TlV3O8 (P2_1/m) by DFT-r2SCAN => E_f -2.34 eV/atom
Pd3SnO8 (P2) by DFT-r2SCAN => largest eigenvalue of κ_lat (r2SCAN, phonon BTE, T = 300 K) 29.40 W m⁻¹ K⁻¹
Tl3InSe4 (I-42m) by r2SCAN+rVV10 => E_f -0.52 eV/atom
AlVO3 (R3c) by r2SCAN+U => B_0 233 GPa